According to HSE06 on r²SCAN geometries, a Zn atom (bonded to 4 O; 3.80 Å from the defect) at interstitial H (charge +1; as a hydroxyl; nearest metals Zn at 2.4 Å, Ga at 2.5 Å, Zn at 2.6 Å, Zn at 2.8 Å and Zn at 2.9 Å) in amorphous In-Ga-Zn-O (In:Ga:Zn = 1:3:6) (remark: such values missed their lab check; a learned potential made the glass) has a ⁶⁷Zn quadrupole coupling constant (C_Q) of -16.1 MHz.